1. Na2CoCuH6 (No. 164): r2SCAN shifted to the HSE06 gap theoretical onset above band gap 0.34 eV, onset of direct absorption at 10 per μm 2.91 eV, direct absorption at 589 nm 0.00 per μm, efficiency of an ideal solar cell 0.5 μm thick by direct absorption 12.4 %
2. RbMnPuO6 (No. 149): r2SCAN shifted to the HSE06 gap theoretical onset above band gap 0.04 eV, onset of direct absorption at 10 per μm 3.14 eV, direct absorption at 589 nm 0.00 per μm, efficiency of an ideal solar cell 0.5 μm thick by direct absorption 8.6 %
3. K2NbCl6 (No. 128): r2SCAN+rVV10 shifted to the HSE06 gap theoretical onset above band gap 0.29 eV, onset of direct absorption at 10 per μm 1.77 eV, direct absorption at 589 nm 0.30 per μm, efficiency of an ideal solar cell 0.5 μm thick by direct absorption 11.6 %
4. BaSr2CaTe4 (P2/m): r2SCAN shifted to the HSE06 gap with spin–orbit coupling theoretical onset above band gap 0.67 eV, onset of direct absorption at 10 per μm 3.14 eV, direct absorption at 589 nm 0.022 per μm, efficiency of an ideal solar cell 0.5 μm thick by direct absorption 7.5 %